Simulation summary

trigonal RuCoNiAl3 (P-3m1) (P-3m1 ordered phase, 100% dissimilar pairs) was studied in GGA-PBEsol, where its formation enthalpy equals -0.66 eV/atom.